Simulation summary

We ran an optimally tuned hybrid (PBE-based, with a spin-orbit correction) on Ag₂KPS₄ (I4̄2m) and found that its excess of the minimum direct energy gap over Eg as predicted by the optimally tuned hybrid is 0.53 eV.